Compound; Space group; System; Method; Remark; Result
α-cristobalite SiO2(101) with 4.9 single silanols per nm²; -; "surface O atom (bonded to H and Si, and to Hf of the adsorbate; level with the adsorbate-free surface's top heavy atom) beside the adsorbed product of the step O-Hf(NEtMe)3* + H2Se → O-Hf(NEtMe)2(SeH)* + HNEtMe (earlier: Hf(NEtMe)4 binds at O-H and loses NEtMe as HNEtMe), coverage 0.61 per nm²"; r²SCAN+rVV10; the product may have lower forms; "d(O–H) 0.97 Å; d(O–Si) 1.66 Å; O–Hf bond length to the adsorbate 2.48 Å"
bare (0001) face of alpha-phase Al₂O₃; -; "etch step *Al + *OH + HF(g) → *Al-F + H2O(g) (HF turning OH into H2O; once the site has reacted with 1 HF), cell area 1.37 nm²"; RPBE//r²SCAN+rVV10; "not checked against measurements; a better way to the gas may need less; a surface atom is also pulled from its site"; desorption energy of the product molecule 0.62 eV
germanium (space group Fd-3m) substitutionally doped with silicon to 8.1×10²⁰ atoms/cm³ (1.85 atomic percent); -; periodic charge-neutral doping, pristine r2SCAN lattice constants, SOC not included, using the L-valley conduction band edge; TASK on r²SCAN geometries; not checked against measurements; "host-core-aligned shift of the valence band maximum (VBM) with doping -0.012 eV; unfolded weight at the valence band edge E_v 100 %; atom-projected weight of Si at the valence band edge E_V 1.1 %; ΔE_C on doping (host-core aligned) 0.005 eV; Bloch character retained by the conduction band edge 100 %; Si-projected weight of the conduction-band edge 1.4 %"
4H-silicon carbide; -; B substituting for C, quasicubic carbon position in the 4H lattice, uncharged, spin magnetic moment 1 μ_B; r²SCAN; "rough, as its electronic state depends on the k-points; the force constants are rough"; "on-site force constant of B along the softest direction 16.3 eV/Å²; intermediate principal on-site spring constant k_mid of boron 21.3 eV/Å²; on-site spring constant k_max of boron in the direction of greatest stiffness 25.6 eV/Å²"
non-crystalline Si₃N₄ functionalized with NH₂ at 4.3 groups/nm² and NH at 4.3 groups/nm²; -; "Si atom (in C3H9Si; bonded to 3 C, and to N of the surface) of reacted SiHMe3 (split into C3H9Si (on N) and H (on Si)), at a coverage of 0.86/nm²"; PBEsol ΔSCF on r²SCAN+rVV10 geometries; "not checked against measurements; one small patch, and a learned potential made the glass; the surface is metastable, as it has a lower form; other products may be lower"; core-level Si 2p3/2 binding-energy shift (relative to Si bonded to H and 3 C in gaseous SiHMe3) -1.30 eV
Si(100)-(2×1), with one H on each dimer atom; -; reaction Si-H* + Mo(NMe2)4 → Si-Mo(NMe2)3* + HNMe2 (Mo(NMe2)4 = tetrakis(dimethylamido)molybdenum), 1.18 nm² cell, gas at 10 Pa; transition-state theory on HSE06-D3(BJ)//r²SCAN+rVV10; "r2SCAN+rVV10 missed its lab check on sticking probabilities; a higher saddle may lie on the way"; log10 of the reaction probability per impingement at T = 250 °C -4.1
NiSi₂P₃; Imm2, No. 44; at the r2SCAN equilibrium geometry, lattice constants ordered a < c < b; PBEsol + Boltzmann transport with a constant mean free path; not checked against measurements; "Δρ_⊥/ρ_0 (orbital, averaged over three axes, Bλ = 100 T·nm) 1.3 %; Δρ_⊥/ρ_0 (orbital, averaged over three axes, Bλ = 1000 T·nm) 43 %; longitudinal orbital magnetoresistance Δρ/ρ at Bℓ = 100 T nm, averaged over three axes 0.62 %; longitudinal orbital magnetoresistance Δρ/ρ at Bℓ = 1000 T nm, averaged over three axes 18 %"
gas-phase dissociative electron attachment e⁻ + IrCp(CO)(CNMe) → IrCp(CNMe)⁻ + CO; -; CNMe: methyl isocyanide; ωB97M-V//ωB97X-D3(BJ); not checked against measurements; thermochemical threshold at 0 K 1.54 eV
Nb(110) with 3.3 F per nm² on its terrace; -; etch step *NbF3 + *F → NbF4(g) (the Nb is an adatom, and takes F from the terrace), 1.23 nm² cell; r²SCAN+rVV10; "the initial surface has a lower form; the open-shell product is less sure"; zero-point vibrational energy correction to the reaction energy, final state the separated products -0.03 eV
antipolar orthorhombic HfO₂ (Pbca) with 6.25 cat.% Y, 3.12 cat.% Ti and charge-compensating oxygen vacancies (1.56% of O sites); -; no applied stress, one SQS realization with cell contents Hf₂₉Y₂TiO₆₃; PBEsol; not checked against measurements; ΔE relative to the polar Pca2_1 phase -13.3 meV per formula unit
germanium; -; Cd on a lattice site, net charge -2 e; r²SCAN + T-matrix; not checked against measurements; resonant frequency of phonon–defect scattering 1.7 THz
dissociative electron attachment to gas-phase InI₂ yielding I⁻ and InI; -; -; r²SCAN-D4//ωB97X-D3(BJ); not checked against measurements; thermochemical threshold at 0 K -1.82 eV
amorphous In-Ga-Zn-O (In:Ga:Zn = 1:3:6); -; "Ga atom (bonded to 4 O; 3.14 Å from the defect) at interstitial H (charge +1; as a hydroxyl; nearest metals Ga at 2.4 Å, Zn at 2.4 Å, Ga at 2.6 Å, In at 2.9 Å and Ga at 3.1 Å)"; HSE06 on r²SCAN geometries; "such values missed their lab check; a learned potential made the glass; the sign means little, as η is near 1"; C_Q(⁷¹Ga) 26.8 MHz
(301)[010] symmetric tilt grain boundary in θ-CuAl2; -; -; LAK + Landauer transport; "the same calculation in r2SCAN missed its lab check on pure metals' clean boundaries; may include another fault beside the boundary"; "specific resistance (resistance × area) 1.00 fΩ m²; average electron reflection coefficient 48.1 %; Landauer conductance per unit area 0.4794 ×10¹⁵ S/m²"
gas-phase ligand exchange Cu(dmap)2 + Si2H6 → CuH(dmap) + CH3N(CH3)CH2CH(CH3)OSiH2SiH3; -; dmap: 1-dimethylamino-2-propoxide; r²SCAN-D4//ωB97X-D3(BJ); not checked against measurements; H(products) − H(reactants) at 298 K 61.2 kJ/mol
Ni(iPr-amd)2 adsorbed on Al/Ni-terminated NiAl(110) precovered with 2.4 CH3 per nm²; -; 1.64 nm² cell, iPr-amd: N,N'-diisopropylacetamidinate; optB88-vdW//rev-vdW-DF2; "the same calculation in rev-vdW-DF2 missed its lab check on clean surfaces; it binds differently on the clean surface"; adsorption energy penalty vs. the clean surface (positive = weaker binding) 0.48 eV
the reaction Ni(CH3C(O)CHC(CH2)O)(acac)* → Ni(acac)* + CH3C(O)CHC(CH2)O* on Si-terminated NiSi2(111); -; acac: acetylacetonate; r²SCAN+rVV10//rev-vdW-DF2; "the same calculation in rev-vdW-DF2 missed its lab check; the barrier may be too low, as DFT didn't follow the whole path; the barrier may be far too high, as the path may not begin at the reactant's lowest pose"; energy barrier for the surface reaction from the adsorbed initial state 0.63 eV
adsorbed Au atom on an isolated MoS₂ monolayer (2H polytype) with both in-plane lattice constants expanded by 2%; -; -; HSE06; such sites, shapes and spins missed their lab check; "h_Au above the outer atomic plane (q = 0) 2.36 Å; Bader charge on Au (q = 0) -0.04 e; total magnetic moment (spin only) in charge state -1 0.0 Bohr magnetons; Au–S bond length to the nearest neighbor (q = -1) 2.78 Å; h_Au above the outer atomic plane (q = -1) 2.13 Å; Bader charge on Au (q = -1) -0.25 e"
wurtzite GaN; P63mc; Fe on Ga's site next to a vacancy of N, charge +1, spin 5/2, about Cs symmetry, nucleus: Ga with 4 N at 1.94 to 1.97 Å, 3.18 Å from the atom with the most spin, mean of 2 alike; PBEsol on HSE06 geometries; the isotropic part lacks core polarization; "gallium-69 contact hyperfine constant 11.5 MHz; axial hyperfine coupling constant b of ⁶⁹Ga (with A∥ = a + 2b) 1.40 MHz"
amorphous In-Ga-Zn-O (In:Ga:Zn = 1:1:2); -; "Zn atom (neighbours O at 1.89, 1.93 and 1.94 Å; nearest metal Zn at 2.92 Å; 1.82 Å from the defect) at an O vacancy (charge +1; the missing O was bonded to 1 In, 1 Ga and 2 Zn; nearest metals Zn at 1.8 Å, In at 2.0 Å, Zn at 2.3 Å, Ga at 2.5 Å and Zn at 3.2 Å)"; r²SCAN; "not checked against measurements; a learned potential made the glass; it may ionize in a larger cell; the isotropic part lacks core polarization; this form is never the stable one in HSE06"; "isotropic value of the ⁶⁷Zn hyperfine A tensor 145 MHz; smallest-magnitude principal component of the zinc-67 hyperfine interaction 137 MHz; intermediate-magnitude principal value of the ⁶⁷Zn hyperfine tensor 139 MHz; largest-magnitude principal value of the ⁶⁷Zn hyperfine tensor 158 MHz"
gaseous MgCpH; -; name: (cyclopentadienyl)hydridomagnesium; ωB97M-V//ωB97X-D3(BJ); -; ΔE for cation relaxation from the neutral equilibrium structure -0.39 eV
La₃Tl₅; Cmcm, No. 63; crystal structure from r2SCAN, cell edges b, a, c in order of increasing length; PBEsol; -; average carrier speed at the Fermi level 3.16 ×10⁵ m/s
fluorinated anatase TiO2(001), with 4.7 terminal F per nm²; -; "surface O atom (bonded to 2 Ti; 0.9 Å below the surface's top heavy atom; one of 6 alike)"; r²SCAN ΔSCF on r²SCAN+rVV10 geometries; "its lab check passed, but had no case like this; the real surface's full reconstruction is left out"; "O 1s BE (vs. E_vac, one-point calibration to experiment) 536.75 eV; binding energy offset of the oxygen 1s photoemission peak from the substrate's own peak 0.14 eV; initial-state part of BE(O 1s) − BE(substrate O 1s) -0.08 eV; final-state relaxation term in BE(O 1s) − BE(substrate O 1s) 0.22 eV"
the gas-phase reaction SiH2Cl2 → SiHCl + HCl; -; -; ωB97M-V//PBE0-D3(BJ); not checked against measurements; "ΔH‡_298K for a single step 295.3 kJ/mol; Δ‡G (one step, 298 K, 1 bar) 289 kJ/mol; Δ‡G (one step, 500 K, 1 bar) 285 kJ/mol; Δ‡G (one step, 700 K, 1 bar) 281 kJ/mol"